{"compound": "Ru₂AlP (ruthenium aluminum phosphide)", "space_group": "Cmcm, orthorhombic", "method": "DFT (PBEsol)", "N(E) within ~0.2 eV of E_F [states/eV per atom]": 0.365}